First-principles data

- tetragonal Al1 Fe1 Ir2 in P4/mmm: r2SCAN meta-GGA unscreened plasma energy of free electrons 2.28 eV, least unscreened plasma energy over polarisations 0.70 eV, lowest plasmon 20.62 eV, sunlight absorbed by an opaque piece 45 %, daylight through a 10 nm film 16 %, width of hyperbolic range 0.00 eV
- trigonal Ag2 Ca3 Sb4 Zn2 in P-3m1: r2SCAN+rVV10 mean Bader charge (Ca) 1.43 e, mean Bader charge (Ag) -0.45 e, mean Bader charge (Zn) 0.36 e, mean Bader charge (Sb) -1.03 e
- hexagonal S1 Si2 Ti6 in P-62m: r2SCAN meta-GGA elastic constant (C11) 262 GPa, elastic constant (C12) 93.1 GPa, elastic constant (C13) 124 GPa, elastic constant (C33) 190 GPa, elastic constant (C44) 105 GPa
- trigonal F9 K3 Mn2 Zn1 in P-3m1: r2SCAN+U hole mass (in the ab plane) 16 m_e
- monoclinic Al1 Ge1 Na1 Se3 in P2_1/m: r2SCAN+rVV10 hole density of states mass 3.1 m_e, effective density of valence states at 300 K 1.3e+20 per cm³, distance to the next valence band 0.43 eV
- CsTcF5 in Imma: r2SCAN shifted to the HSE06 gap refractive index at 589 nm (along a) 1.53, refractive index at 589 nm (along b) 1.55, refractive index at 589 nm (along c) 1.56
- half-Heusler DyAuPb: r2SCAN meta-GGA colour CIELAB (L*) 80, colour CIELAB (a*) -1, colour CIELAB (b*) 4, colour CIELAB (C*) 4
- trigonal I6 Mn1 Pb2 in P-31m: r2SCAN+U+rVV10 largest spin moment within a sphere 4.65 μB